Simulation summary

CdF2 (space group P3121, no. 152) by HSE06@PBE => calculated Eg 4.31 eV; vs measured: CdF2 (Fm-3m): band gap 8.0 eV (approximate value)